Simulation summary

## CoNi [Pm-3m]
MEAM (force field) results
volume: 11.0 Å^3/atom

## MgCa$_2$PAs [Cmc2$_1$]
PBEsol results
volume: 23.9 Å^3/atom